First-principles data

[DFT-r2SCAN] orthorhombic Ga3AlN4 (space group No. 31), temperature: 300: lattice thermal conductivity κL in the c direction at 300 K from the phonon BTE with the r2SCAN functional = 135.50 W m⁻¹ K⁻¹, r2SCAN isotope effect P = (κ_pure − κ_nat)/κ_nat on the lattice thermal conductivity at 300 K = 7.1 %
[DFT-r2SCAN] Hg2BeTe3 (space group Cc), temperature: 300: lattice thermal conductivity κL in the c direction at 300 K from the phonon BTE with the r2SCAN functional = 0.77 W m⁻¹ K⁻¹